Calculated properties

Compound  Case  Method  Remark  Result
an O vacancy near the interface of SiO2 on Si(110)  0.7 Å into the amorphous SiO2 from interface 1, total charge 0, reaction: Si-Si + H2 → Si-H + H-Si  r2SCAN+rVV10  one path at one site in one model; may include a change elsewhere in the stack; not checked against measurements  E_IS relative to neutral site + H2(g) 0.19 eV; apparent activation energy relative to the separated neutral site and gas-phase H2 1.74 eV; E_FS − E(site⁰) − E(H2, gas) -0.59 eV
oxygen vacancy near the a-HfO2/a-SiO2 interface (model 2)  2.6 Å into the amorphous HfO2 from interface 1, total charge 0, reaction: the O vacancy + H2 → 2 H on its cations  RPBE  one path at one site in one model; not checked against measurements  E_IS relative to neutral site + H2(g) 1.05 eV; apparent activation energy relative to the separated neutral site and gas-phase H2 1.61 eV
unbroken Ge-O bond near the Al2O3-on-Ge(001) interface  0.1 Å into the amorphous Al2O3 from interface 1, the upper (001) face of Ge against Al2O3, total charge 0, reaction: Ge-O + H2 → Ge-H + H-O  RPBE  one path at one site in one model; not checked against measurements  E_IS relative to neutral site + H2(g) 0.45 eV; apparent activation energy relative to the separated neutral site and gas-phase H2 1.47 eV; E_FS − E(site⁰) − E(H2, gas) 1.02 eV
an O vacancy near the interface of amorphous La2O3 on amorphous SiO2  2.4 Å into the amorphous La2O3 from interface 1, total charge 0, reaction: the O vacancy + H2 → 2 H on its cations  HISS  one path at one site in one model; the start was held apart, and is no minimum; a lower spin state wasn't relaxed; not checked against measurements  E_IS relative to neutral site + H2(g) 0.22 eV
V_O defect in the vicinity of the polar-face 4H-SiC/nitrided SiO2 interface  0.6 Å into the amorphous SiO2 from interface 2, the C face, (000-1), of 4H-SiC against nitrided SiO2, total charge 0, reaction: Si-C + H2 → Si-H + H-C  r2SCAN+rVV10  one path at one site in one model; may include a change elsewhere in the stack; the reactants have a lower arrangement; not checked against measurements  E_IS relative to neutral site + H2(g) 0.33 eV